gaseous HfCpBr, name: bromo(cyclopentadienyl)hafnium by ωB97M-V//ωB97X-D3(BJ) (remark: a ground state's spin is unsure; spin-contaminated) → multiplicity of the most stable spin state 1
hydroxylated monoclinic ZrO2(-111), with 4.5 bridging OH per nm², reaction O-Hf(NEtMe)3* + H2O → O-Hf(NEtMe)2(OH)* + HNEtMe (co-reactant's ligand exchange; following O-H* + Hf(NEtMe)4 → O-Hf(NEtMe)3* + HNEtMe; the grafted Hf is bonded to two O of the surface), 1.33 nm² cell by ωB97M-V//r²SCAN+rVV10 (remark: r2SCAN+rVV10 missed its lab check on barriers; a higher saddle may lie on the way; the barrier may be largely the molecule's release from another site) → energy barrier measured from the adsorbed state 1.24 eV, apparent activation energy (TS relative to the separated reactants) -0.07 eV, reverse activation energy from the adsorbed products 0.77 eV
Rh(111)-supported W5 cluster, unreacted with the surface by RPBE (remark: the same calculation in r2SCAN+rVV10 missed its lab check; rests on an intact structure that is metastable against reacting with the surface) → energy of the heaped or upright form less the flat-lying form 0.59 eV
reaction CuI* + Al* → AlI* + Cu* on Cu(111) by rev-vdW-DF2 (remark: close to its periodic image, so may depend on the cell's size) → dTS(Cu-I), breaking bond 4.58 Å, length of the forming I-Al bond in the transition state 3.25 Å, rigid-slab imaginary frequency at the first-order saddle point, given as a positive number 29 1/cm, q_ads(TS), net Bader charge 0.39 e
charge-compensated Lu-doped tetragonal Hf0.5Zr0.5O2 (P42/nmc) with Lu on 6.25% of cation sites and vacancies on 1.56% of O sites, clamped to the polar phase's (001) plane at 0% biaxial strain, in its own lowest orientation, one quasi-random Hf15Zr15Lu2O63 cell by DFT-LDA (remark: the same calculation in r2SCAN+rVV10 missed its lab check) → tr(ε^S)/3 (static, relative) 45.3, static permittivity normal to the film at fixed strain, with its fourfold axis in the film's plane 57.7, lowest principal static κ at fixed strain 20.7, middle eigenvalue of the static dielectric tensor at fixed strain 54.5, maximum principal value of the clamped static dielectric tensor (constant strain) 60.7
gas-phase dissociative ionization e⁻ + AlH(OiPr) → Al(OiPr)⁺ + H + 2 e⁻ by PBE0-D3(BJ)//ωB97X-D3(BJ) (remark: not checked against measurements) → thermodynamic energy threshold E_thr at 0 K 9.95 eV
non-crystalline In–Ga–Zn oxide with [In]:[Ga]:[Zn] = 1:1:4, Ga atom (with a share of the trapped electrons; neighbours O at 1.89, 1.97 and 2.01 Å; nearest metal Zn at 2.45 Å; 1.55 Å from the defect) at an O vacancy (charge 0; the missing O was bonded to 1 Ga and 3 Zn; nearest metals Zn at 1.5 Å, Ga at 1.6 Å, Zn at 2.2 Å, Zn at 2.6 Å and Zn at 2.8 Å) by LAK ΔSCF on r²SCAN geometries (remark: not checked against measurements; a learned potential made the glass; includes a lasting rearrangement of the glass) → ΔEB(Ga 2p) with respect to the pristine-film Ga average -0.24 eV
monoclinic HfO2(001) (aminated, bridging NH2: 3.8 nm⁻², bridging OH: 3.8 nm⁻²), 1.06 nm² cell by HSE06-D3(BJ)//r²SCAN+rVV10 (remark: the slab has a lower form) → slab HOMO energy vs. vacuum -6.70 eV, lowest unoccupied level of the slab relative to vacuum -1.33 eV
monoclinic gallium(III) oxide, phosphorus incorporated on the oxygen sublattice (PO), threefold (two tetrahedral Ga neighbors) O site, charge +1, P relaxed off the site, no free-carrier scattering, averaged over directions by PBEsol (partly with r²SCAN force constants) + T-matrix and Boltzmann transport (remark: the same calculation in r2SCAN missed its lab check on dopants that give free carriers; the defect's scattering is probably a little low) → lattice thermal conductivity (LTC) with 1 × 10^17 defects/cm^3 at T = 300 K 17.0 W/m·K, κph (T = 300 K, n_def = 1 × 10¹⁸ cm⁻³) 16.9 W/m·K, 300 K lattice thermal conductivity at a defect density of 1E19 cm-3 16.4 W/m·K, 300 K lattice thermal conductivity at a defect density of 1E20 cm-3 13.5 W/m·K, κL at 300 K with 1 × 10²¹ defects/cm³ 7.87 W/m·K
gaseous POBr3, name: tribromooxophosphorus by binary-encounter-Bethe (BEB) theory on Hartree-Fock orbitals with an ωB97M-V threshold (remark: not checked against measurements) → maximum total EI cross section 14.3 Å², incident electron energy at maximum ionization cross section 72 eV
gaseous SbH2Br, name: bromodihydridoantimony by ωB97M-V without VV10//ωB97X-D3(BJ) → total dipole moment 2.24 D
HfSiO4 (amorphous), reaction Hf-O + H2O → Hf-OH + H-O of one molecule with one Hf-O bond, at one 1.98 Å bond picked as typical, with the attacked Hf bonded to 6 O, and the leaving O to 1 Si and 1 Hf at an angle of 134° to the bond, in the product by r²SCAN+rVV10 (remark: a learned potential made the glass; other bonds change too; the attacked bond doesn't fully break) → QTAIM charge of the attacked Hf center 2.73 e, partial charge (Bader) on the leaving O -1.47 e, Bader charge on the O atom of the molecule -1.31 e, transferred-H Bader charge 0.66 e
free pair of neutral chromium and arsenic atoms, lowest electronic state found, relative to the separate atoms by scalar-relativistic CCSD(T) (remark: not checked against measurements; less sure, as one determinant describes the pair poorly) → energy relative to the separated atoms at R = 1.4 Å 16.70 eV
hydrogen interstitial close to the amorphous Al2O3/amorphous In3GaZn2O8 interface, 2.8 Å into the amorphous In3GaZn2O8 from interface 1, bonded to 1 O at charge +1, bonded to 1 In + 1 Zn at charge -1 by TASK (remark: one site in one model; one charge is only metastable; the glass itself may hold the carrier; its depth differs with its charge; the same calculation in HSE06 missed its lab check) → Et − Ev (+1/-1), a-In3GaZn2O8 2.29 eV
zinc-blende gallium(III) arsenide, antimony incorporated on the gallium sublattice (SbGa), charge +1, 1 unpaired electron, no free-carrier scattering, 1e20 defects/cm³ by HSE06 (partly with r²SCAN force constants) + T-matrix and Boltzmann transport (remark: the same calculation in r2SCAN missed its lab check on dopants that give free carriers; the defect's scattering is probably a little low; leaves out scattering by the defect's spin or reorientation; from a small supercell, whose images affect the defect strongly) → lattice contribution to the thermal conductivity at 200 K 28.1 W/m·K, lattice contribution to the thermal conductivity at 400 K 16.9 W/m·K, lattice contribution to the thermal conductivity at 600 K 12.1 W/m·K
F-43m phase of InAs with Si-for-In substitution at 6.25% of the In positions (doping level 1.1×10²¹ cm⁻³), periodic array of neutral dopants, at the undoped r2SCAN+rVV10 lattice, site symmetry -43m by r²SCAN (remark: not checked against measurements) → average distance from Si to its nearest neighbors 2.422 Å, Si displacement from the substitutional site 0.00 Å, mean nearest-neighbour distance at the substitution site in the pristine host 2.634 Å
reaction Ru(EtCp)2* + O* → Ru(cyclo[C(CHCH3)CHCHCHCH])(EtCp)* + OH* on Ru(0001) precovered with 7.5 O per nm², 1.59 nm² cell by r²SCAN+rVV10//rev-vdW-DF2 (remark: the same calculation in rev-vdW-DF2 missed its lab check on clean surfaces' barriers) → Ea relative to separately adsorbed reactants 1.46 eV
silanol-terminated α-quartz SiO2(0001) slab (geminal SiOH: 9.7 nm⁻²), surface O atom (bonded to H and Si, and to Hf of the adsorbate; donating an H bond to O; 0.2 Å above the adsorbate-free surface's top heavy atom) beside intact adsorbed HfI4, coverage 0.70 per nm² by r²SCAN on r²SCAN+rVV10 geometries → ground-state q_Bader(O) -1.51 e, Bader charge of O with the core hole (hole charge included) -0.94 e
gas-phase reaction Si(CH3)2(N(CH3)2)2 + SiF(OSiH3)3 → SiF(CH3)2(N(CH3)2) + Si(OSiH3)3(N(CH3)2), second reactant: a molecular model of a fluoride; surface modeled: silica by PW6B95-D3(BJ)//ωB97X-D3(BJ) (remark: not checked against measurements) → 298 K reaction enthalpy -16.4 kJ/mol
gaseous Mo(C2H4)(CO)⁺, sextet, cation of: carbonyl(ethylene)molybdenum by ωB97M-V//ωB97X-D3(BJ) (remark: the doublet is spin-contaminated, so the true gap may differ much; a ground state's spin is unsure) → relative electronic energy of the doublet (sextet = 0) 0.59 eV
bare rutile-phase TiO2(110) slab, etch step HCl(g) → Cl (on 1 Ti) + H (on 1 O) (HCl splitting its H-Cl bond, starting over Ti and O), 1.15 nm² cell by ωB97M-V//r²SCAN+rVV10 (remark: not checked against measurements; sensitive to the slab's thickness) → reaction energy with the separated reactants as the zero of energy -1.56 eV
HfBr4 (hafnium tetrabromide) in C2/c by RPBE//rev-vdW-DF2 (remark: not checked against measurements; has imaginary modes) → enthalpy of formation at 298 K from solid Hf and Br2 gas at 1 bar (harmonic approximation) -1.378 eV atom⁻¹
gaseous Ge(MeCp)2 by ωB97M-V//PBE0-D3(BJ) → multiplicity (2S + 1) of the ground state 1
4H-silicon carbide, phosphorus–vacancy complex (PC–VC), 4H polytype, charge 0, spin 1/2, on the hexagonal site of C and the quasi-cubic site of C, about Cs symmetry, nucleus: Si with 4 C at 1.88 to 1.90 Å, 3.11 Å from the atom with the most spin, mean of 2 alike by PBEsol on HSE06 geometries (remark: this charge is never the stable one; rough, as it's sensitive to the k-mesh; the isotropic part lacks core polarization) → ²⁹Si a_iso -8.64 MHz, ²⁹Si anisotropic hyperfine parameter b (with A∥ = a + 2b) -2.33 MHz
amorphous oxide of In and Ga in the atomic ratio 1:1, O atom (bonded to 1 In and 2 Ga; 3.37 Å from the defect) at an O vacancy (charge +2; the missing O was bonded to 1 In and 2 Ga; nearest metals Ga at 2.3 Å, Ga at 2.3 Å, Ga at 2.6 Å, Ga at 2.8 Å and In at 3.1 Å) by LAK on r²SCAN geometries (remark: such values missed their lab check; a learned potential made the glass; the sign means little, as η is near 1) → ¹⁷O C_Q -3.65 MHz
Si-doped monoclinic Hf0.5Zr0.5O2 (P21/c) with 6.25% of cation sites substituted, clamped to the polar phase's (001) plane at -1% biaxial strain, in its own lowest orientation, one quasi-random Hf15Zr15Si2O64 cell by r²SCAN+rVV10 (remark: the monoclinic phase is strongly distorted) → effective CN of O 3.1, average length of bonds to O 2.075 Å
amorphous InGaZnO4, In atom (bonded to 6 O; 3.57 Å from the defect) at interstitial H (charge -1; as H on metal; nearest metals Zn at 1.6 Å, Zn at 1.7 Å, Zn at 3.0 Å, Ga at 3.1 Å and Zn at 3.2 Å) by LAK on r²SCAN geometries (remark: such values missed their lab check, which had only other elements; a learned potential made the glass; usually not the lowest form at this charge) → C_Q (e²qQ/h) of ¹¹⁵In -158 MHz
the aqueous conversion of [MoOCl(OH)3(H2O)]⁻ (distorted octahedral, doublet) to [MoOCl(OH)3]⁻ (trigonal bipyramidal, doublet), balanced by liquid water by PBE0-D3(BJ)/SMD//B3LYP-D4 with no outer waters (remark: not checked against measurements) → ΔG° at 25 °C -17.2 kJ/mol
GaN in the flat-layer P6_3/mmc-type hexagonal structure (planarity imposed), 50% of cation sites occupied by Sc, clamped to the wurtzite phase's (0001) plane at +1% biaxial strain, one quasi-random Ga24Sc24N48 cell by GGA-PBEsol (remark: not checked against measurements) → lattice parameter a 3.414 Å, c lattice parameter 4.632 Å
amorphous Si3N4 with 4.3 NH2 and 4.3 NH per nm², Ti atom (bonded to 4 N, and to N of the surface) of intact adsorbed Ti(NMe2)4, coverage 0.86 per nm² by r²SCAN+rVV10 (remark: one small patch, and a learned potential made the glass; the surface is metastable, as it has a lower form; partly dissociated, with a bond stretched by over 18%; a bond of the surface opens) → d_min(Ti–N) 1.87 Å, max. Ti-N bond distance 2.34 Å, interatomic distance of the Ti-N bond (adsorbate to substrate) 2.30 Å, vertical distance above the highest heavy atom of the adsorbate-free surface 1.5 Å
gas-phase ligand exchange between TiBr4 and Al(N(CH3)2)3 to form Ti(N(CH3)2)Br3 and Al(N(CH3)2)2Br by collision theory for hard spheres 5 Å across (remark: not checked against measurements; no saddle was found, and the real rate may be far lower) → log10 of an upper bound on the high-pressure-limit rate coefficient in cm³ molecule⁻¹ s⁻¹ at 100 °C -9.7, log10 of an upper bound on the high-pressure-limit rate coefficient in cm³ molecule⁻¹ s⁻¹ at 200 °C -9.6, log10 of an upper bound on the high-pressure-limit rate coefficient in cm³ molecule⁻¹ s⁻¹ at 300 °C -9.6, log10 of an upper bound on the high-pressure-limit rate coefficient in cm³ molecule⁻¹ s⁻¹ at 400 °C -9.6
the Σ29 (423)[11-2] symmetric tilt grain boundary in fluorite NiSi2 by r²SCAN → distance from the center of the largest interstitial hole to the nearest nucleus 2.44 Å